Q: What does HSE06 give for a (1 1 0)-oriented surface of chalcopyrite MgSnSb₂ (6.9 Å thick layer)?
A: The theoretical E_g (direct) is 0.772 eV.